Computed values

* the aqueous cleavage of the Si-Cl bond of Si(SiH3)3-Cl (a cluster model of silicon after a halogen's etch) by HF, 2 further explicit waters, etchant at 1 mol/L, associative path: DLPNO-CCSD(T)/CBS//B3LYP-D4 plus ωB97M-V/SMD solvation (remark: this method missed its lab check; the change with temperature is unreliable) log10 of the pseudo-first-order Eyring rate constant per bond in s⁻¹ at 80 °C and 1 mol/L etchant 0.1
* F⁻-induced rupture of the Si–Si bond in the model silicon cluster SiF3-SiH3 in water with NH4⁺ present, with 3 extra water molecules treated explicitly, 1 mol L⁻¹ preassembled etchant, via an associative pathway: DLPNO-CCSD(T)/CBS//B3LYP-D4 plus ωB97M-V/SMD solvation (remark: this method missed its lab check; the change with temperature is unreliable) base-10 logarithm of the per-bond Eyring rate in s⁻¹ at 80 °C and a pre-associated etchant concentration of 1 mol L⁻¹ 0.0
* SiH(SiH3)F-SiH3 silicon model cluster with its Si-Si bond oxidized by CH3C(O)OOH + HF in aqueous solution, 3 more explicit waters, c(etchant) = 1 mol/L, etchant preassembled, oxidation in multiple steps: r²SCAN-D4/SMD//B3LYP-D4 (remark: this method missed its lab check; the change with temperature is unreliable) base-10 logarithm of the per-bond Eyring rate in s⁻¹ at 80 °C and a pre-associated etchant concentration of 1 mol L⁻¹ 5.9
* acid hydrolysis of the Zr–O bond in the ZrO2 cluster model Zr(OH)F2-OZr(OH)3 by aqueous H3O⁺, 3 more waters included explicitly, 1 mol dm⁻³ etchant, proceeds by hydrolysis: LC-ωPBE-D3(BJ)/SMD//B3LYP-D4 (remark: this method missed its lab check; the change with temperature is unreliable; the metal has fewer neighbors than in many solids, so may react far more easily than its film; the metal may hold too few waters; ωB97M-V's barriers on metals are below measured ones; forms with a further bridge, which can be much lower, were left out) log10 of the pseudo-first-order Eyring rate constant per bond in s⁻¹ at 80 °C and 1 mol/L etchant 4.8, log10 of the pseudo-first-order Eyring rate constant per bond in s⁻¹ at 160 °C and 1 mol/L etchant 6.2
* Si-H bond scission in SiH3-H by OH⁻ with N(CH3)4⁺ in water, with 3 extra water molecules treated explicitly, 1 mol L⁻¹ preassembled etchant, via an associative pathway: r²SCAN-D4/SMD//B3LYP-D4 (remark: this method missed its lab check; the change with temperature is unreliable; rough, as its top isn't a saddle) base-10 logarithm of the per-bond Eyring rate in s⁻¹ at 80 °C and a pre-associated etchant concentration of 1 mol L⁻¹ 5.1
* aqueous-phase reaction of HF plus H3O⁺ with the tin silicate model cluster SnF3–OSi(OH)3 that breaks the Sn–O bond, pathway with the new ligand coordinating to the metal first, 3 additional explicit waters, preformed etchant complex at 1 mol/L: LC-ωPBE-D3(BJ)/SMD//B3LYP-D4 (remark: this method missed its lab check; the change with temperature is unreliable; the metal has fewer neighbors than in many solids, so may react far more easily than its film; the metal may hold too few waters; ωB97M-V's barriers on metals are below measured ones; forms with a further bridge, which can be much lower, were left out) base-10 logarithm of the per-bond Eyring rate in s⁻¹ at 80 °C and a pre-associated etchant concentration of 1 mol L⁻¹ 7.0
* reaction of the HF2⁻ anion with YCl2(H2O)–OY(OH)2(H2O) (model compound for Y2O3) that cleaves the Y–O linkage in water, 3 additional explicit waters, etchant concentration 1 mol/L, via initial coordination of the entering group to the metal: ωB97M-V/C-PCM//B3LYP-D4 (remark: this method missed its lab check; the metal has fewer neighbors than in many solids, so may react far more easily than its film; the metal may hold too few waters; ωB97M-V's barriers on metals are below measured ones; forms with a further bridge, which can be much lower, were left out) log10 of the pseudo-first-order Eyring rate constant per bond in s⁻¹ at 25 °C and 1 mol/L etchant 1.8
* aqueous reaction in which H2O2 combined with HCl oxidizes the silicon–silicon bond of SiH(SiH3)F-SiH3 (a molecular model of silicon), 3 more explicit waters, c(etchant) = 1 mol/L, etchant preassembled, oxidation in multiple steps: r²SCAN-D4/SMD//B3LYP-D4 (remark: this method missed its lab check; the change with temperature is unreliable) base-10 logarithm of the per-bond Eyring rate in s⁻¹ at 80 °C and a pre-associated etchant concentration of 1 mol L⁻¹ 2.3
* In–O bond cleavage in InF2(H2O)-OIn(OH)2(H2O) (a cluster model of In2O3) by H2O2 in aqueous solution with the reagent's O–O bond left intact, 3 additional explicit waters, etchant concentration 1 mol/L, via initial coordination of the entering group to the metal: ωB97M-V/C-PCM//B3LYP-D4 (remark: this method missed its lab check; the change with temperature is unreliable; a structure keeps a stray imaginary mode; the metal has fewer neighbors than in many solids, so may react far more easily than its film; the metal may hold too few waters; ωB97M-V's barriers on metals are below measured ones; forms with a further bridge, which can be much lower, were left out) log10 of the pseudo-first-order Eyring rate constant per bond in s⁻¹ at 80 °C and 1 mol/L etchant 7.3
* O–O-preserving pathway for Ta–N cleavage by H2O2(aq) in a TaO(OH)2-NHTaO(OH)2 cluster representing the oxidized surface of tantalum nitride, 3 additional explicit waters, etchant concentration 1 mol/L, via initial coordination of the entering group to the metal: LC-ωPBE-D3(BJ)/SMD//B3LYP-D4 (remark: this method missed its lab check; the change with temperature is unreliable; the metal has fewer neighbors than in many solids, so may react far more easily than its film; the metal may hold too few waters; ωB97M-V's barriers on metals are below measured ones; forms with a further bridge, which can be much lower, were left out) log10 of the pseudo-first-order Eyring rate constant per bond in s⁻¹ at 80 °C and 1 mol/L etchant 6.3
* O–O-preserving pathway for Ge–N cleavage by H2O2(aq) in a GeF3-NHGe(OH)3 cluster representing the oxidized surface of germanium nitride, 1 M etchant, 3 more waters treated explicitly, associative channel: LC-ωPBE-D3(BJ)/SMD//B3LYP-D4 (remark: this method missed its lab check; the change with temperature is unreliable; rough, as its top isn't a saddle) log10 of the pseudo-first-order Eyring rate constant per bond in s⁻¹ at 80 °C and 1 mol/L etchant 4.8
* acid hydrolysis of the Ga–N bond in the GaN cluster model GaCl2(H2O)-NHGa(OH)2(H2O) by aqueous H3O⁺, 3 more waters included explicitly, 1 mol dm⁻³ etchant, proceeds by hydrolysis: PBE0-D3(BJ)/SMD//B3LYP-D4 (remark: this method missed its lab check; the change with temperature is unreliable; the metal has fewer neighbors than in many solids, so may react far more easily than its film; the metal may hold too few waters; ωB97M-V's barriers on metals are below measured ones; forms with a further bridge, which can be much lower, were left out) log10 of the pseudo-first-order Eyring rate constant per bond in s⁻¹ at 80 °C and 1 mol/L etchant 1.0, log10 of the pseudo-first-order Eyring rate constant per bond in s⁻¹ at 160 °C and 1 mol/L etchant 1.1
* Ti–O bond-breaking reaction in the etching of TiO2 by aqueous HF2⁻ with NH4⁺, modeled by the Ti(OH)3-OTi(OH)3 cluster, pathway with the new ligand coordinating to the metal first, 3 additional explicit waters, preformed etchant complex at 1 mol/L: LC-ωPBE-D3(BJ)/SMD//B3LYP-D4 (remark: this method missed its lab check; the change with temperature is unreliable; B3LYP-D4 and ωB97M-V disagree, so the saddle may be misplaced; the metal has fewer neighbors than in many solids, so may react far more easily than its film; the metal may hold too few waters; ωB97M-V's barriers on metals are below measured ones; forms with a further bridge, which can be much lower, were left out) base-10 logarithm of the per-bond Eyring rate in s⁻¹ at 80 °C and a pre-associated etchant concentration of 1 mol L⁻¹ 6.2
* the aqueous cleavage of the Si-N bond of Si(NHSiH3)2(OH)-NHSiH3 (a cluster model of silicon nitride) by HO2⁻ (keeping its O-O bond), 3 further explicit waters, etchant at 1 mol/L, associative path: r²SCAN-D4/SMD//B3LYP-D4 (remark: this method missed its lab check; the change with temperature is unreliable; ωB97M-V's Si-N barriers are far below those from measured etch rates) log10 of the pseudo-first-order Eyring rate constant per bond in s⁻¹ at 80 °C and 1 mol/L etchant 5.7
* the aqueous cleavage of the Hf-N bond of Hf(OH)3-NH2 (a cluster model of the oxidised surface of a nitride of Hf) by HF, 3 further explicit waters, etchant at 1 mol/L, a path on which the metal first binds the new group: PBE0-D3(BJ)/SMD//B3LYP-D4 (remark: this method missed its lab check; the change with temperature is unreliable; the metal has fewer neighbors than in many solids, so may react far more easily than its film; the metal may hold too few waters; ωB97M-V's barriers on metals are below measured ones) log10 of the pseudo-first-order Eyring rate constant per bond in s⁻¹ at 80 °C and 1 mol/L etchant 4.1
* the aqueous cleavage of the Si-N bond of Si(NH2)2F-N(SiH3)2 (a cluster model of silicon nitride) by water (helped by NH3), 3 further explicit waters, etchant at 1 mol/L, associative path: PBE0-D3(BJ)/SMD//B3LYP-D4 (remark: this method missed its lab check; the change with temperature is unreliable; probably overstates the barrier, as another protonated group would leave first; ωB97M-V's Si-N barriers are far below those from measured etch rates) log10 of the pseudo-first-order Eyring rate constant per bond in s⁻¹ at 80 °C and 1 mol/L etchant 2.1
* the aqueous cleavage of the Al-N bond of AlF2(H2O)-NHAl(OH)2(H2O) (a cluster model of AlN) by water, 3 further explicit waters, in pure water, hydrolysis: PBE0-D3(BJ)/SMD//B3LYP-D4 (remark: this method missed its lab check; the change with temperature is unreliable; the metal has fewer neighbors than in many solids, so may react far more easily than its film; the metal may hold too few waters; ωB97M-V's barriers on metals are below measured ones; forms with a further bridge, which can be much lower, were left out) log10(k_Eyring/s⁻¹) per bond at 80 °C in pure water 5.6, log10(k_Eyring/s⁻¹) per bond at 160 °C in pure water 5.7
* cleavage of the Si(OH)2-O Si-O bond in ring Si(OH)2O(SiH2O)4 (SiO2 cluster model) by water with the help of NH3, in water, 1 M etchant, 3 more waters treated explicitly, associative channel: LC-ωPBE-D3(BJ)/SMD//B3LYP-D4 (remark: this method missed its lab check; the change with temperature is unreliable) log10 of the pseudo-first-order Eyring rate constant per bond in s⁻¹ at 80 °C and 1 mol/L etchant 2.5
* aqueous reaction in which H2O2 combined with HF oxidizes the silicon–silicon bond of SiH2(OH)-SiH3 (a molecular model of silicon), 3 more explicit waters, c(etchant) = 1 mol/L, etchant preassembled, oxidation in multiple steps: DLPNO-CCSD(T)/CBS//B3LYP-D4 plus ωB97M-V/SMD solvation (remark: this method missed its lab check; the change with temperature is unreliable) base-10 logarithm of the per-bond Eyring rate in s⁻¹ at 80 °C and a pre-associated etchant concentration of 1 mol L⁻¹ -3.7
* reaction of Si(NH2)(OH)2-N(SiH3)2 (cluster model of silicon nitride) with HO2⁻ in water that cleaves the Si-N bond of the cluster while leaving the O-O bond of HO2⁻ intact, 1 M etchant, 3 more waters treated explicitly, associative channel: r²SCAN-D4/SMD//B3LYP-D4 (remark: this method missed its lab check; the change with temperature is unreliable; ωB97M-V's Si-N barriers are far below those from measured etch rates) log10 of the pseudo-first-order Eyring rate constant per bond in s⁻¹ at 80 °C and 1 mol/L etchant 4.8
* water-induced Ti–O bond scission in aqueous Ti(OH)3-OTi(OH)3 (a molecular model of TiO2), hydrolysis in pure water, 6 additional explicit water molecules: LC-ωPBE-D3(BJ)/SMD//B3LYP-D4 (remark: this method missed its lab check; the change with temperature is unreliable; the metal has fewer neighbors than in many solids, so may react far more easily than its film; the metal may hold too few waters; ωB97M-V's barriers on metals are below measured ones; forms with a further bridge, which can be much lower, were left out) log10(k_Eyring/s⁻¹) per bond at 80 °C in pure water 7.4, log10(k_Eyring/s⁻¹) per bond at 160 °C in pure water 6.2
* water-induced Si–N bond scission in aqueous SiF3-NHBH2 (a molecular model of SiBN), 3 additional explicit water molecules, pure water, associative mechanism: DLPNO-CCSD(T)/CBS//B3LYP-D4 plus ωB97M-V/SMD solvation (remark: this method missed its lab check; the change with temperature is unreliable; ωB97M-V's Si-N barriers are far below those from measured etch rates) log10(k_Eyring/s⁻¹) per bond at 80 °C in pure water 2.4, log10(k_Eyring/s⁻¹) per bond at 160 °C in pure water 2.9
* the aqueous cleavage of the Ge-O bond of Ge(GeH3)3-OH (a cluster model of germanium) by F⁻, 3 further explicit waters, etchant at 1 mol/L, associative path: ωB97M-V/SMD//B3LYP-D4 (remark: this method missed its lab check; the change with temperature is unreliable; rough, as its top isn't a saddle) log10 of the pseudo-first-order Eyring rate constant per bond in s⁻¹ at 80 °C and 1 mol/L etchant -0.1
* the aqueous cleavage of the Ge-O bond of Ge(OH)3-OGe(OH)3 (a cluster model of GeO2) by F⁻, 6 further explicit waters, etchant at 1 mol/L, associative path: LC-ωPBE-D3(BJ)/SMD//B3LYP-D4 (remark: this method missed its lab check; the change with temperature is unreliable) log10 of the pseudo-first-order Eyring rate constant per bond in s⁻¹ at 80 °C and 1 mol/L etchant 4.7
* reaction of the OH⁻ anion with AlCl2(H2O)–NHAl(OH)2(H2O) (model compound for AlN) that cleaves the Al–N linkage in water, 3 more waters included explicitly, 1 mol dm⁻³ etchant, proceeds by hydrolysis: ωB97M-V/C-PCM//B3LYP-D4 (remark: this method missed its lab check; the change with temperature is unreliable; the metal has fewer neighbors than in many solids, so may react far more easily than its film; the metal may hold too few waters; ωB97M-V's barriers on metals are below measured ones; forms with a further bridge, which can be much lower, were left out) log10 of the pseudo-first-order Eyring rate constant per bond in s⁻¹ at 80 °C and 1 mol/L etchant 8.6
* Si-N bond breaking by aqueous N(CH3)4⁺/OH⁻ etchant in the Si nitride model cluster Si(NH2)F2-N(SiH3)2, with 3 extra water molecules treated explicitly, 1 mol L⁻¹ preassembled etchant, via an associative pathway: LC-ωPBE-D3(BJ)/SMD//B3LYP-D4 (remark: this method missed its lab check; the change with temperature is unreliable; ωB97M-V's Si-N barriers are far below those from measured etch rates) base-10 logarithm of the per-bond Eyring rate in s⁻¹ at 80 °C and a pre-associated etchant concentration of 1 mol L⁻¹ 3.2
* water-induced Si–O bond scission in aqueous Si(OSiH3)F2-OSiH3 (a molecular model of SiO2), 6 additional explicit water molecules, pure water, associative mechanism: r²SCAN-D4/SMD//B3LYP-D4 (remark: this method missed its lab check; the change with temperature is unreliable) log10(k_Eyring/s⁻¹) per bond at 80 °C in pure water 5.5, log10(k_Eyring/s⁻¹) per bond at 160 °C in pure water 5.0
* hydrolysis of Si(CH3)3–NHSiH3 (a cluster mimicking SiCN) at the Si–N bond promoted by NH3(aq), 1 M etchant, 3 more waters treated explicitly, associative channel: r²SCAN-D4/SMD//B3LYP-D4 (remark: this method missed its lab check; the change with temperature is unreliable; ωB97M-V's Si-N barriers are far below those from measured etch rates) log10 of the pseudo-first-order Eyring rate constant per bond in s⁻¹ at 80 °C and 1 mol/L etchant -4.7
* aqueous-phase reaction of HF2⁻ with Ge(GeH3)(OH)2-GeH3 (Ge cluster model) that breaks the Ge-Ge bond, 1 M etchant, 3 more waters treated explicitly, associative channel: ωB97M-V/C-PCM//B3LYP-D4 (remark: this method missed its lab check; the change with temperature is unreliable; ωB97M-V's barriers for Ge and SiGe are far above those from measured etch rates) log10 of the pseudo-first-order Eyring rate constant per bond in s⁻¹ at 80 °C and 1 mol/L etchant -4.8
* acid hydrolysis of the Ga–O bond in the Ga2O3 cluster model GaCl2(H2O)-OGa(OH)2(H2O) by aqueous H3O⁺, 3 more waters included explicitly, 1 mol dm⁻³ etchant, proceeds by hydrolysis: r²SCAN-D4/SMD//B3LYP-D4 (remark: this method missed its lab check; the change with temperature is unreliable; the metal has fewer neighbors than in many solids, so may react far more easily than its film; the metal may hold too few waters; ωB97M-V's barriers on metals are below measured ones; forms with a further bridge, which can be much lower, were left out) log10 of the pseudo-first-order Eyring rate constant per bond in s⁻¹ at 80 °C and 1 mol/L etchant 9.4, log10 of the pseudo-first-order Eyring rate constant per bond in s⁻¹ at 160 °C and 1 mol/L etchant 9.0
* hydrolysis of SiH(OH)2–GeH3 (a cluster mimicking SiGe) at the Si–Ge bond promoted by NH3(aq), 1 M etchant, 3 more waters treated explicitly, associative channel: PBE0-D3(BJ)/SMD//B3LYP-D4 (remark: this method missed its lab check; the change with temperature is unreliable; ωB97M-V's barriers for Ge and SiGe are far above those from measured etch rates) log10 of the pseudo-first-order Eyring rate constant per bond in s⁻¹ at 80 °C and 1 mol/L etchant 3.9
* Si–N bond-breaking reaction between HF and Si(NH2)3-NH2 (silicon nitride in the cluster approximation) under aqueous conditions, 1 further explicit water, etchant at 1 mol/L, associative path: DLPNO-CCSD(T)/CBS//B3LYP-D4 plus ωB97M-V/SMD solvation (remark: this method missed its lab check; the change with temperature is unreliable; ωB97M-V's Si-N barriers are far below those from measured etch rates) log10 of the pseudo-first-order Eyring rate constant per bond in s⁻¹ at 80 °C and 1 mol/L etchant 8.8